Calculated properties

gas-phase dissociation GaBr3(PMe3) → GaBr3 + PMe3 by PBE0-D3(BJ)//ωB97X-D3(BJ) (remark: not checked against measurements) => bond cleavage energy at 0 K 1.64 eV
[Ru(SO4)(H2O)5]⁰(aq), octahedral, singlet, ligand bound by 1 sulfuryl O; ligand, in any protonation state: sulfate by ωB97M-V/SMD//B3LYP-D4 with no outer waters (remark: a structure keeps a stray imaginary mode) => HOMO eigenvalue -8.020 eV, LUMO energy (may be a diffuse state) 0.526 eV, solvation energy ΔE_solv in implicit solvent -296.9 kJ mol⁻¹, electric dipole moment 24.68 D
aqueous H2O2 oxidation of the Ge–H bond in the SiGe model cluster Ge(SiH3)(OH)2–H, one-step oxidation, [etchant] = 1 M, 3 extra explicit H2O by ωB97M-V/C-PCM//B3LYP-D4 (remark: this method missed its lab check; probably too high, as this functional overestimates saddles with a long O-O bond) => ΔG‡ vs separated reactants (Ge–O and H–O formation, Ge–H and O–O cleavage, transfer of 4 H, 25 °C) 159.2 kJ mol⁻¹
cubic dysprosium sesquioxide, substitutional silicon impurity at the oxygen site (Si_O) by hybrid DFT (HSE06) (remark: an unsure finite-size correction; a charge may not be stable; the host's gap may be too narrow; 4f levels left out) => trap level Et − Ev (+6/+5) 1.99 eV, trap depth Ec − Et (+6/+5) 3.48 eV
rhombohedral lanthanum aluminium oxide (#167), substitutional chlorine impurity at the oxygen site (Cl_O) by r2SCAN with HSE06 band edges + a hydrogenic model with r2SCAN's band mass (remark: r2SCAN misplaces the host's 4f levels; the host's gap may be too narrow; this method missed its lab check) => trap level Et − Ev (+1/0) 5.30 eV, trap depth Ec − Et (+1/0) 0.01 eV
monoclinic (P21/c) ZrO2 with Cd on 6.25% of the cation sites and compensating vacancies on 3.12% of the O sites, stress-free, one quasi-random Zr30Cd2O62 cell by DFT-PBEsol (remark: not checked against measurements) => direction-averaged optical permittivity 5.22
gas-phase ion-pair formation e⁻ + Rh(thd)(CO)2 → Rh(CO)2⁻ + thd⁺ (rearranged) + e⁻, thd: 2,2,6,6-tetramethyl-3,5-heptanedionato by B2GP-PLYP-D3(BJ)//ωB97X-D3(BJ) (remark: not checked against measurements) => thermochemical threshold at 0 K 7.87 eV
amorphous 1:3:2 indium-gallium-zinc oxide, O vacancy (charge +1; the missing O was bonded to 2 Ga and 1 Zn; nearest metals Ga at 1.6 Å, Ga at 1.9 Å, Zn at 2.1 Å, Zn at 3.8 Å and Ga at 3.8 Å) by hybrid DFT (HSE06) (remark: not checked against measurements; a learned potential made the glass) => relative energy referenced to the average of the two adjacent charge states (if positive, not stable at any Fermi level) 1.21 eV
the gas-phase dissociative electron attachment e⁻ + FeF(CO) → Fe(CO)⁻ + F by PBE0-D3(BJ)//ωB97X-D3(BJ) (remark: not checked against measurements) => thermochemical threshold at 0 K 4.74 eV
vanadium(III) nitride (#187), neutral nitrogen monovacancy (v_N) by RPBE on r2SCAN geometries (remark: not checked against measurements) => formation energy relative to N2 2.97 eV
wurtzite GaN with In on 16.7% of the cation sites, stress-free, one quasi-random Ga40In8N48 cell by hybrid DFT (HSE06) (remark: not checked against measurements) => c-axis longitudinal speed of sound under open-circuit conditions 7.65 km/s
gaseous Pt(CO)2(PH3)⁺, doublet, cation of: dicarbonyl(phosphine)platinum by ωB97X-D3(BJ) => ZPVE 1.203 eV
the reaction RuO2* → RuO* + O* on Ru(0001) precovered with 3.9 O per nm², 1.02 nm² cell by harmonic transition-state theory on RPBE//rev-vdW-DF2 (remark: the layer rearranges into a higher form than its reference, and a lower one may exist) => log10 of the forward rate constant in s⁻¹ at 200 °C 6.2, log10 of the forward rate constant in s⁻¹ at 300 °C 7.3, log10 of the forward rate constant in s⁻¹ at 400 °C 8.1, log10 of the backward rate constant in site⁻¹ s⁻¹ at 300 °C and unit coverages 7.1
t-Hf0.5Zr0.5O2:Ba (P42/nmc) with 3.12% Ba on the cation sublattice and 1.56% charge-compensating V_O on the O sublattice, in-plane cell vectors of the polar phase's (111) plane scaled by +2% biaxial strain, own orientation of lowest energy, one special quasi-random Zr16Hf15BaO63 cell by r2SCAN+rVV10 (remark: the tetragonal cell is distorted, and is tetragonal only on average) => volume per cation 34.39 Å3, average biaxial film stress σf (compressive negative) 3.8 GPa
Si–Sr pair (neutral atoms, isolated), lowest electronic state found, head-on collision, vs. center-of-mass energy by scalar-relativistic Hartree-Fock (remark: not checked against measurements) => turning-point distance for a collision energy of 1000 eV 0.516 Å, turning-point distance for a collision energy of 3000 eV 0.3381 Å
amorphous WO3 with 4.1 OH/nm² (model of the native oxide on W), dicarbonyl(cyclopentadienyl)(ethyl)ruthenium adsorbed, lateral cell area: 1.46 nm² by transition-state theory on optB88-vdW//r2SCAN+rVV10 (remark: not checked against measurements; one patch of a glass that a learned potential made) => Arrhenius desorption activation energy of the intact molecule at 250 °C 0.81 eV, log10 of the first-order rate constant for molecular desorption in s⁻¹ at 150 °C 8.4, log10 of the first-order rate constant for molecular desorption in s⁻¹ at 250 °C 10.3, log10 of the first-order rate constant for molecular desorption in s⁻¹ at 350 °C 11.5, log10 of the first-order rate constant for molecular desorption in s⁻¹ at 450 °C 12.4